Formula, Symmetry, Theory, Result
perovskite EuNiO3, Pnma, r2SCAN, volume 11 Å³/atom
Al2CrBO6, P21, r²SCAN+U, computed least direct gap 3.40 eV
RbZn2GaAs3, P42/mmc, r²SCAN+rVV10, net magnetic moment 0.0 μB/atom
TiCr2H6, I4/mmm, r2SCAN, formation energy -0.2 eV/atom
Co2Ga2Se2S3, P-3m1, r2SCAN, density 4.61 g/cm³; energy above competing phases 90 meV/atom; cohesive energy 3.78 eV/atom
LiAgO2, P21/m, r²SCAN+rVV10, formation energy -0.8 eV/atom
B2CS, R3m, r2SCAN, computed band gap 1.8 eV
CeRh3B2, P6/mmm, r2SCAN, formation energy -0.8 eV/atom